With harmonic transition-state theory on r2SCAN+rVV10//rev-vdW-DF2, we obtain for the reaction Ru(C6H6)(tmm)* → Ru(cyclo[CCHCHCHCHCH])(tmm)* + H* on Ru(0001) (tmm: trimethylenemethane) (remark: the same calculation in rev-vdW-DF2 missed its lab check on barriers) a log10 of the forward rate constant in s⁻¹ (200 °C) of 6.6, a log10 of the forward rate constant in s⁻¹ (300 °C) of 7.7, a log10 of the forward rate constant in s⁻¹ (400 °C) of 8.4, a log10 of the backward rate constant in s⁻¹ (300 °C, per site at unit coverages) of -24.2 and a log10 of the reaction probability per collision from the gas (300 °C) of 0.0.